We ran optB88-vdW//rev-vdW-DF2 on Cu(dmap)2 adsorbed on Al-terminated θ-CuAl2(001) precovered with 5.5 CH3 per nm² (1.83 nm² cell, dmap: 1-dimethylamino-2-propoxide) (remark: the same calculation in rev-vdW-DF2 missed its lab check on clean surfaces; the surface itself rearranges; the layer rearranges into a higher form than its reference, and a lower one may exist; a bond is so stretched that an adsorbate may be little more than its pieces; the clean surface was searched harder than the layer) and found that its adsorption energy penalty vs. the clean surface (positive = weaker binding) is 1.05 eV.

We ran rev-vdW-DF2//r2SCAN+rVV10 on the ligand transfer F* + AlCl(CH3)2 → Cl* + AlF(CH3)2, which hands Cl to the added Zr atom (originally bonded to 6 F; already with 1 Cl in place of as many F) on β-phase ZrF4(100) with a single added ZrF4 unit (1.54 nm² cell) (remark: not checked against measurements) and found that its adsorption energy E_ads prior to reaction, with negative values for exothermic adsorption is -1.37 eV, its reaction energy at infinite separation of both reactants and products is 0.26 eV, its ΔE_rxn (separated reactants → adsorbed products, before desorption) is -1.18 eV, its desorption energy (E_des) of the gas-phase product is 1.44 eV and its reaction energy with the surface in its lowest-energy configuration found, separated reactants to separated products is 0.06 eV.

We ran r2SCAN on monoclinic P21/c Hf0.5Zr0.5O2 co-doped with Y (3.12%) and P (3.12%) on the cation sublattice (stress-free, one quasi-random Hf15Zr15YPO64 cell) (remark: not checked against measurements) and found that its shortest edge length of the pseudo-cubic unit cell is 5.160 Å, its intermediate axis length of the pseudocubic unit cell is 5.180 Å and its longest pseudocubic axis is 5.341 Å.

We ran r2SCAN+rVV10//rev-vdW-DF2 on the reaction AlH3(N(CH3)3)* → AlH3* + N(CH3)3* on Al/Ir-terminated IrAl(110) precovered with 9.8 F per nm² (1.02 nm² cell) (remark: the same calculation in rev-vdW-DF2 missed its lab check on clean surfaces' barriers; the layer has a lower arrangement that the search missed; the surface itself rearranges; counts from the reactant's rearranged layer; the search may have missed a lower arrangement of the layer; may include a further rebuilding of the surface; no saddle was found on the path; the clean surface's value is doubtful) and found that its change in peak energy of the proposed reaction pathway from the clean surface, both referenced to the gas phase is -1.27 eV.

When a recoil event initiated on the antimony sublattice of GaSb (gallium antimonide) (space group F-43m) (bonded to 4 Ga, 144-atom cell at 0 K, kicked along [-0.2 -1 -0.57], 29° from pointing at a bonded neighbour, on a line that passes 1.3 Å from the Ga atom 2.3 Å ahead, one trajectory after a recoil of 14.3 eV) is calculated with r2SCAN (remark: not checked against measurements), the E_stored (relaxed defect configuration) is 4.07 eV.

We ran r2SCAN-D4//ωB97X-D3(BJ) on an intermediate of the gas-phase ligand exchange NbCp(CO)4 + AlCl3 → NbCl(CO)4 + AlCpCl2 (singlet, with both the old and the new bonds) (remark: not checked against measurements) and found that its enthalpy change from the free reactants at 298 K is 2.3 kJ mol⁻¹.

We ran RPBE on a Si DB (SiO2≡Si•) near the SiO2/strained Si0.75Ge0.25(110) interface (Si0.75Ge0.25 lattice-matched to Si) (1.4 Å into the amorphous SiO2 from interface 1, total charge 0, reaction: Si-F + H2O → Si-OH + HF) (remark: one path at one site in one model; an end point may not be fully relaxed; more than one step, with one saddle converged; not checked against measurements) and found that its Ea,rev is 0.93 eV.

When the gas-phase reaction Mo(NH2)Cl3 + NH3 → Mo(NH2)2Cl2 + HCl is calculated with collision-limit rate theory on ωB97M-V//ωB97X-D3(BJ) (remark: this method missed its lab check on rates; no saddle was found, and the real rate may be far lower; the pair may be trapped as a complex), the log10 k∞ at 100 °C (upper limit, k∞ in cm³ molecule⁻¹ s⁻¹) is -17.1, the log10 k∞ at 200 °C (upper limit, k∞ in cm³ molecule⁻¹ s⁻¹) is -15.5, the log10 k∞ at 300 °C (upper limit, k∞ in cm³ molecule⁻¹ s⁻¹) is -14.3 and the log10 k∞ at 400 °C (upper limit, k∞ in cm³ molecule⁻¹ s⁻¹) is -13.5.

We ran r2SCAN on Al segregated to the coincidence interface between W(001) and TiN(001) (substituting on the most compressed W site, one solute atom per 0.80 nm², matched at 8:9 surface cells, rotated by 45°, TiN strained by -0.2% and -0.2%) (remark: not checked against measurements; an idealized interface, with no sites tried inside the TiN) and found that its solute binding energy relative to a substitutional site in bulk W, negative if bound is -1.00 eV.

We ran LAK on r2SCAN geometries on an O atom (bonded to 3 Ga; 2.96 Å from the defect) at an O vacancy holding two H (charge +2; as one H on metal and a hydroxyl; the missing O was bonded to 3 Ga; nearest metals Ga at 1.8 Å, Ga at 1.8 Å, Ga at 2.3 Å, Ga at 2.9 Å and Ga at 3.3 Å) in amorphous Ga2O3 (remark: such values missed their lab check; a learned potential made the glass) and found that its C_Q(¹⁷O) is 6.07 MHz.

We ran HSE06 on r2SCAN+rVV10 geometries on monoclinic (P21/c) HfO2 with Lu on 6.25% of the cation sites and compensating vacancies on 1.56% of the O sites (clamped to the polar phase's (001) plane at -2% biaxial strain, in its own lowest orientation, one quasi-random Hf30Lu2O63 cell) (remark: not checked against measurements) and found that its top of the occupied states relative to that of the polar orthorhombic Pca2_1 film, anion-aligned is -0.13 eV and its anion-aligned conduction band edge, with the polar Pca21 film's conduction band edge as zero is 0.13 eV.

We ran HSE06 on the Sn_As defect in zinc-blende gallium arsenide (charge +1, 2 unpaired electrons) (remark: rough, as its electronic state depends on the k-points) and found that its minimum tin–gallium separation r_min is 2.60 Å, its k_stretch(Sn–Ga) for the nearest Ga is 6.6 eV/Å², its distance from Sn to each of its 2nd to 4th closest Ga neighbours is 2.62 Å and its bond-stretching force constant between tin and each of its 2nd to 4th closest gallium atoms is 4.3 eV/Å².

When the etch step (*Ge)(*GeF)(*Si)SiF + F(g) → (*Ge)(*GeF)SiF2 + *Si• (F• breaking the Si-Si back bond) on Si0.5Ge0.5(100)-(2×1), with one F on each dimer atom (at a site where one Si atom starts bonded to F at 1.59, Si at 2.36, Ge at 2.39, Ge at 2.47 Å, 1.22 nm² cell) is calculated with r2SCAN+rVV10 (remark: this method missed its lab check on barriers; a barrierless path may exist; its electronic state is in doubt; one random arrangement of the alloy; semilocal DFT tends to lower or remove radicals' barriers; the etchant has already bound at the start; the saddle may be that of another motion), the barrier height measured from the initial state of the reaction path is 0.28 eV and the ETS − E_separated reactants is -2.84 eV.

When the W_Zn defect in inverse spinel zinc orthostannate (space group P4_122) (on the 4a site with 6 O neighbours at a mean 2.13 Å) is calculated with r2SCAN with HSE06 band edges (remark: a lower state may be missing; an unsure finite-size correction; such peaks were too low in GaN), the free-to-bound emission peak (radiative electron capture, initial q = +4) is 1.15 eV.

When the Si_S defect in zinc-blende ZnS is calculated with DD-RSH-CAM, the minimum Si–Zn interatomic distance in charge state 0 is 2.35 Å, the displacement of Si from the lattice site in charge state 0 is 0.07 Å, the minimum Si–Zn interatomic distance in charge state -1 is 2.30 Å, the displacement of Si from the lattice site in charge state -1 is 0.11 Å, the minimum Si–Zn interatomic distance in charge state -2 is 2.27 Å and the displacement of Si from the lattice site in charge state -2 is 0.05 Å.

When an O atom (neighbours Ga at 1.81 Å (which has 3 O), In at 2.12 Å (6 O), In at 2.25 Å (5 O); 3.59 Å from the defect) at an O vacancy (charge +1; the missing O was bonded to 2 In, 1 Ga and 1 Zn; nearest metals Zn at 1.9 Å, Ga at 2.0 Å, In at 2.5 Å, In at 2.7 Å and Ga at 3.2 Å) in amorphous In-Ga-Zn oxide (In:Ga:Zn = 4:1:1) is calculated with HSE06 on r2SCAN geometries (remark: a learned potential made the glass; the structure isn't a minimum in HSE06; this form is never the stable one in HSE06), the l = 0 component of the spin population in the atom's PAW augmentation sphere is 0.004 electrons and the np↑ − np↓ within the atomic PAW sphere is 0.074 electrons.

We ran HSE06 on an O atom (bonded to 1 Si at 1.65 Å and 2 Ga at 1.91 to 2.19 Å; 4.8 Å from the defect's centre; 0.8 Å into the amorphous SiO2 from the interface) at an N vacancy (charge +3; 3.4 Å into the GaN from the interface) in a stack of SiO2 on (1-100) GaN (remark: one small model of the interface) and found that its ground-state intrinsic atomic orbital charge q_IAO of O is -0.80 e.

We ran RPBE//r2SCAN+rVV10 on the reaction Hf(SCH3)4* → Hf vacancy + Hf(SCH3)4(g) at a top Hf atom (originally bonded to 6 F) on HfF4 surface with (100) orientation (1.52 nm² cell) (remark: not checked against measurements; a state may be metastable) and found that its E_des(etch product) is -0.44 eV.

We ran r2SCAN on r2SCAN+rVV10 geometries on reacted acetylacetone (enol) (split into C5H7O2 (on In) and H (on O)) on fluorinated bixbyite In2O3(111), with 3.4 bridging F per nm² (coverage 0.56 per nm²) (remark: other products may be lower) and found that its adsorbate-induced VL shift vs. the surface before adsorption is -0.59 eV.

When a Ga atom (with a share of the trapped electrons; neighbours O at 1.86, 1.88 and 1.90 Å; nearest metal Ga at 2.43 Å; 1.55 Å from the defect) at an O vacancy holding one H (charge -1; as H on metal; the missing O was bonded to 3 Ga; nearest metals Ga at 1.5 Å, Ga at 1.5 Å, Ga at 1.8 Å, Ga at 3.3 Å and Ga at 3.5 Å) in non-crystalline Ga-Zn oxide of metal composition Ga:Zn = 5:1 is calculated with r2SCAN (remark: such values missed their lab check; a learned potential made the glass; metals trap two of the electrons), the C_Q(⁷¹Ga) is 17.9 MHz and the quadrupolar asymmetry is 0.41.

We ran LAK on r2SCAN geometries on hexagonal wurtzite CdS (P6₃mc) containing 5.5×10²⁰ Cl per cm³ on S sites, 2.78% of them (periodic array of neutral dopants, at the undoped r2SCAN+rVV10 lattice, no spin-orbit coupling) (remark: the same calculation in HSE06 missed its lab check) and found that its calculated doped-minus-undoped band gap difference using the host-like band edges is -0.034 eV.

We ran PBEsol on HSE06 geometries on the Co_C defect in diamond (carbon) (charge -2, spin 3/2, about Td symmetry, nucleus: C with 4 C at 1.49 to 1.56 Å, 2.56 Å from the atom with the most spin, mean of 12 alike) and found that its isotropic HFCC for ¹³C is 0.54 MHz, its b(¹³C) (where A∥ = a + 2b) is 0.76 MHz and its Voronoi spin population of the atom is 0.018 electrons.

We ran r2SCAN+rVV10 with HSE06 band edges on the H_As defect in Al2SbAs (space group P-4m2) (an ordered alloy) (remark: a lower state may be missing) and found that its zero-phonon line (ZPL) for electron capture at q = +2 is 0.72 eV, its reorganization energy for electron capture by the q = +2 defect is 0.44 eV, its average phonon energy for electron capture in charge state +2 is 23 meV, its lower bound on the Huang–Rhys factor S for electron capture in charge state +2 is 18.7 and its classical electron capture barrier ΔEb (initial charge +2) is 0.05 eV.

When a shorted capacitor of polar (Pca21) Hf0.5Zr0.5O2 (001) between W(110) electrodes (8 cation planes thick, ordered alloy, bcc W strained to fit the film, abrupt single-domain model, polarization counted from cubic fluorite, with Sc in place of all the outermost cations and 1/2 O removed for each outermost cation at its top interface, polarized toward the top interface, planes counted from the interface that the polarization points away from) is calculated with r2SCAN+rVV10 (remark: not checked against measurements; the film became distorted at an interface), the average Bader charge of the cations in cation plane 1 is 2.42 e, the average Bader charge of the cations in cation plane 2 is 2.67 e, the average Bader charge of the cations in cation plane 3 is 2.67 e, the average Bader charge of the cations in cation plane 4 is 2.67 e, the average Bader charge of the cations in cation plane 5 is 2.67 e and the average Bader charge of the cations in cation plane 6 is 2.67 e.

When the reaction Sn* + 4 F* + 4 C2H6(g) → Sn vacancy + Sn(C2H5)4(g) + 4 HF(g) at a top Sn atom (originally bonded to 5 O and 1 F) on fluorine-terminated rutile SnO2(110) at 9.3 F nm⁻² (1.29 nm² cell) is calculated with r2SCAN+rVV10 (remark: this method missed its lab check on which materials etch; sensitive to the slab's thickness), the ΔE_overall per atom removed is 9.44 eV.

When an In atom (bonded to 5 O; 3.93 Å from the defect) at interstitial H (charge -1; as H on metal; nearest metals Zn at 1.6 Å, In at 2.0 Å, In at 2.7 Å, Zn at 2.7 Å and Zn at 2.8 Å) in non-crystalline In-Zn oxide of metal composition In:Zn = 1:1 is calculated with r2SCAN (remark: not checked against measurements; a learned potential made the glass; usually not the lowest form at this charge; includes a lasting rearrangement of the glass; without the cell's charged background, about 0.2 eV higher per unit of positive charge; with the core hole its sign may differ), the initial-state In 1s core-level shift (CLS) from the mean In binding energy in the defect-free film is -0.03 eV and the ΔEB(In 1s, initial state) with respect to the same site in the defect-free cell is -0.47 eV.

When (0001) cleavage with Pb replacing Ru atoms at the fracture plane in Ru (ruthenium) (space group P6_3/mmc) (3.95 Pb per nm² or 1 per 4 primitive cells of the plane, neutral cell, cut between atomic planes 2.13 Å apart) is calculated with r2SCAN (remark: this method missed its lab check; r2SCAN probably overstates the clean faces' magnetism), the E_seg per Pb atom (bulk → relaxed cleavage surface, negative values weaken cohesion) is -3.58 eV and the relative change in relaxed work of separation with respect to the pure crystal is -39.5 %.

When Ga_Si–Te_Si in diamond cubic silicon (space group Fd-3m) (charge 0, spin 1/2, about C3v symmetry, nucleus: Si with 3 Si at 2.33 to 2.34 Å and 1 Te at 2.62 Å, with the most spin, mean of 3 alike) is calculated with HSE06 (remark: the cell is far too small for this state; sensitive to the k-mesh), the Voronoi spin population of the atom is 0.077 electrons, the local s-channel spin population (PAW-sphere projection) is 0.002 electrons, the Np↑ − Np↓ in the atom's PAW sphere is 0.024 electrons and the atomic d spin population ρd (PAW sphere) is 0.001 electrons.

We ran PBEsol on Co (cobalt) (space group Fm-3m) (in tension along [111], other stresses relaxed) and found that its relative change in volume ΔV/V0 under 1% tensile strain is 0.6 %, its relative change in volume ΔV/V0 under 2.5% tensile strain is 1.5 %, its relative change in volume ΔV/V0 under 5% tensile strain is 3.1 %, its relative change in volume ΔV/V0 under 7.5% tensile strain is 4.8 % and its relative change in volume ΔV/V0 under 10% tensile strain is 6.5 %.

When the removal of one surface atom as GeCl3(g) on Cl adsorbed on clean Ge(100)-p(2×2) with tilted dimers, 7.8 atoms/nm² (1.28 nm² cell) is calculated with rev-vdW-DF2//r2SCAN+rVV10 (remark: not checked against measurements; a rebuilt layer, which a real surface needn't reach; an upper bound), the ΔE_rem (minimum over sites found, any ligands supplied by the surface) is 1.93 eV.

We ran optB88-vdW//rev-vdW-DF2 on CH3CH2I* → C2H5* + I* on ethylbenzene-precovered Mo(110) (1.7 molecules/nm²) (1.75 nm² cell, PhEt: ethylbenzene) (remark: the same calculation in rev-vdW-DF2 missed its lab check on clean surfaces' barriers; a structure isn't fully relaxed; the search may have missed a lower arrangement of the layer; any barrier to entering the layer is left out) and found that its TS energy vs. gas-phase reactant is -1.08 eV.

We ran RPBE ΔSCF on r2SCAN+rVV10 geometries on a Co atom (in C11H10Co2O5; bonded to 5 C, and to Cu of the surface) of the adsorbed product of the step CCTBA → CO* + C11H10Co2O5* (CCTBA dissociates at its Co-C bond) on uncovered (111) face of copper (coverage 1.14 per nm²) (remark: its lab check passed, but had no case like this; its calibration, in a metal, may not carry over; the product may have lower forms; less sure for a transition metal in a compound) and found that its Co 2p3/2 core-level binding energy (CLBE, Fermi-level reference, aligned to one measured peak) is 779.58 eV.